Simulation summary

| formula | system | functional | remark | result |
|---|---|---|---|---|
| aqueous Cd–Te oxidation reaction between Br2 and the Cd(OH)(H2O)2–TeH molecular cluster model of CdTe | multistep oxidation in 1 M etchant with 3 extra explicit solvent waters | r²SCAN-D4/SMD//B3LYP-D4 | this method missed its lab check; no saddle was found, so a constrained structure stands in for it; a structure keeps a stray imaginary mode; includes the metal's uptake of water; the metal may hold too few waters | free energy of the Te–Br bond-forming transition state TS1 relative to the isolated reactants at 25 °C 5.9 kJ mol⁻¹; G_rel of the 3rd TS (Te-Br bond-forming step, T = 25 °C, zero at separated reactants) -123.1 kJ mol⁻¹ |
| water-induced Ge–O bond scission in aqueous GeH(SiH3)2-OH (a molecular model of SiGe) | associative reaction in pure water with 3 more waters included explicitly | r²SCAN-D4/SMD//B3LYP-D4 | this method missed its lab check; in ωB97M-V/SMD it lies below a neighboring minimum, so is no barrier from that side | free energy of TS1 with respect to the isolated reactants at 25 °C (Ge–O formation with 2 H transfers) 88.2 kJ mol⁻¹; G(TS2) − ΣG(isolated reactants) for Ge–O bond breaking with 2 H transfers at 25 °C 87.5 kJ mol⁻¹ |
| oxidation of Si(OH)3-Si(GeH3)3 (a cluster analogue of SiGe) at its Si-Si linkage by H2O2 in aqueous media | multistep oxidation in 1 M etchant with 3 extra explicit solvent waters | ωB97M-V/C-PCM//B3LYP-D4 | this method missed its lab check; in ωB97M-V/SMD it lies below a neighboring minimum, so is no barrier from that side | free energy of TS1 (Si–O formation with H transfer) relative to the isolated reactants at 25 °C 75.6 kJ mol⁻¹ |
| H2PO4⁻-induced Si–O bond scission in Si(CH3)2(OH)–OSi(OH)3 (low-k OSG cluster model) in aqueous solution | with 3 extra explicit water molecules and 1 M etchant, via an associative route | LC-ωPBE-D3(BJ)/SMD//B3LYP-D4 | this method missed its lab check; in ωB97M-V/SMD it lies below a neighboring minimum, so is no barrier from that side | free energy of TS1 (Si–O formation with H transfer) relative to the isolated reactants at 25 °C 80.4 kJ mol⁻¹ |
| GeH2(OH)-GeH3 germanium cluster model with its Ge-Ge bond oxidized by H2O2 and HCl in aqueous solution | +3 explicit H2O, [preassociated etchant] = 1 M, stepwise oxidation | ωB97M-V/C-PCM//B3LYP-D4 | this method missed its lab check; no saddle was found, so a constrained structure stands in for it | free energy of the Ge–O bond-forming transition state TS1 relative to the isolated reactants at 25 °C 33.8 kJ mol⁻¹ |
| aqueous Si–Ge oxidation reaction between H2O2 and the Si(GeH3)(OH)F–GeH3 molecular cluster model of SiGe | multistep oxidation in 1 M etchant with 3 extra explicit solvent waters | r²SCAN-D4/SMD//B3LYP-D4 | this method missed its lab check; in ωB97M-V/SMD it lies below a neighboring minimum, so is no barrier from that side | free energy of TS1 (Si–O formation with H transfer) relative to the isolated reactants at 25 °C 30.9 kJ mol⁻¹ |
| Si–N bond cleavage in Si(NH2)3-NHBH2 (a cluster model of SiBN) by HF2⁻ in aqueous solution | with 3 extra explicit water molecules and 1 M etchant, via an associative route | LC-ωPBE-D3(BJ)/SMD//B3LYP-D4 | this method missed its lab check | free energy of TS1 (Si–F formation with H transfer) relative to the isolated reactants at 25 °C 57.9 kJ mol⁻¹; G(adduct intermediate) − G(separated reactants) at 25 °C 51.4 kJ mol⁻¹; Gibbs energy of the Si–N cleavage/H-transfer transition state TS2 at 25 °C relative to the reactants at infinite separation 59.1 kJ mol⁻¹ |
| oxidation of the Si–H bond in the SiGe cluster model Si(GeH3)(SiH3)2–H by H2O2 in aqueous solution | multistep oxidation in 1 M etchant with 3 extra explicit solvent waters | PBE0-D3(BJ)/SMD//B3LYP-D4 | this method missed its lab check; in ωB97M-V/SMD it lies below a neighboring minimum, so is no barrier from that side | free energy of TS1 with respect to the isolated reactants at 25 °C (Si–O formation with 2 H transfers) 98.1 kJ mol⁻¹ |
| the aqueous cleavage of the Si-Si bond of Si(SiH3)(OH)2-SiH3 (a cluster model of silicon) by water | 6 further explicit waters, in pure water, associative path | ωB97M-V/SMD//B3LYP-D4 | this method missed its lab check; in ωB97M-V/SMD it lies below a neighboring minimum, so is no barrier from that side | free energy of TS1 (Si–O formation with H transfer) relative to the isolated reactants at 25 °C 70.5 kJ mol⁻¹ |
| Ge–Ge bond cleavage by water in the Ge cluster model Ge(GeH3)(OH)2-GeH3 in the aqueous phase | associative reaction in pure water with 4 more waters included explicitly | ωB97M-V/SMD//B3LYP-D4 | this method missed its lab check; in ωB97M-V/SMD it lies below a neighboring minimum, so is no barrier from that side | free energy of TS1 with respect to the isolated reactants at 25 °C (Ge–O formation with 2 H transfers) 95.6 kJ mol⁻¹; free energy of the second transition state (Ge–Ge bond breaking) with respect to the isolated reactants at 25 °C 132.6 kJ mol⁻¹; Gibbs free energy of TS3 (H transfer) relative to the separated reactants at 25 °C 131.0 kJ mol⁻¹ |
| cleavage of the Si–N bond of the silicon nitride cluster model Si(NH2)2(OH)-NHSiH3 by H3PO4 in aqueous solution | with 4 extra explicit water molecules and 1 M etchant, via an associative route | PBE0-D3(BJ)/SMD//B3LYP-D4 | this method missed its lab check; the vibrations don't confirm a saddle | free energy of the Si–O bond-forming transition state TS1 relative to the isolated reactants at 25 °C -3.2 kJ mol⁻¹ |
| wet chemical oxidation of the Si-Si bond in silicon (cluster model SiF3-SiH2SiH3) by aqueous HO2⁻ | multistep oxidation in 1 M etchant with 3 extra explicit solvent waters | r²SCAN-D4/SMD//B3LYP-D4 | this method missed its lab check; no saddle was found, so a constrained structure stands in for it | free energy of TS1 (Si–O formation with H transfer) relative to the isolated reactants at 25 °C 17.6 kJ mol⁻¹ |
| the aqueous cleavage of the Si-Sn bond of SiH2(OH)-SnH3 (a cluster model of SiGeSn) by F⁻ | 3 further explicit waters, etchant at 1 mol/L, associative path | LC-ωPBE-D3(BJ)/SMD//B3LYP-D4 | this method missed its lab check; no saddle was found, so a constrained structure stands in for it | free energy of the Si–F bond-forming transition state TS1 relative to the isolated reactants at 25 °C 42.2 kJ mol⁻¹ |
| the aqueous cleavage of the Si-O bond of Si(OH)3-OHf(OH)3 (a cluster model of a silicate of Hf) by water (helped by H3PO4) | 3 further explicit waters, etchant at 1 mol/L, associative path | r²SCAN-D4/SMD//B3LYP-D4 | this method missed its lab check; in ωB97M-V/SMD it lies below a neighboring minimum, so is no barrier from that side; includes the metal's uptake of water; the metal may hold too few waters; forms with a further bridge, which can be much lower, were left out | free energy of TS1 with respect to the isolated reactants at 25 °C (Si–O formation with 2 H transfers) -13.3 kJ mol⁻¹; G_rel(TS2) at 25 °C (Si–O bond rupture, isolated reactants = 0) -2.6 kJ mol⁻¹ |
| hydrolytic cleavage in water of the silicon–bromine bond on a halogen-etched silicon surface modeled as a Si(SiH3)3–Br cluster | associative reaction in pure water with 4 more waters included explicitly | LC-ωPBE-D3(BJ)/SMD//B3LYP-D4 | this method missed its lab check; no saddle was found, so a constrained structure stands in for it | free energy of the Si–O bond-forming transition state TS1 relative to the isolated reactants at 25 °C 35.8 kJ mol⁻¹ |
| oxidation of the Si-Si linkage in Si(SiH3)F2-SiH3 (a molecular model of silicon) in aqueous media with H2O2 as the oxidant | multistep oxidation in 1 M etchant with 6 extra explicit solvent waters | ωB97M-V/SMD//B3LYP-D4 | this method missed its lab check; in ωB97M-V/SMD it lies below a neighboring minimum, so is no barrier from that side | free energy of TS1 (Si–O formation with H transfer) relative to the isolated reactants at 25 °C 27.9 kJ mol⁻¹ |